{"compound": "amorphous InGaZnO4 of low density (5.24 g/cm³)", "system": "O atom (bonded to 1 In, 1 Ga and 1 Zn; 2.47 Å from the defect) at interstitial H (charge +1; as a hydroxyl; nearest metals Ga at 2.4 Å, In at 2.6 Å, Zn at 3.2 Å, Zn at 3.4 Å and Ga at 3.8 Å)", "method": "HSE06 on r²SCAN geometries", "remark": "such values missed their lab check; a learned potential made the glass; the structure isn't a minimum in HSE06; the sign means little, as η is near 1", "quadrupole coupling C_Q of ¹⁷O [MHz]": -4.46}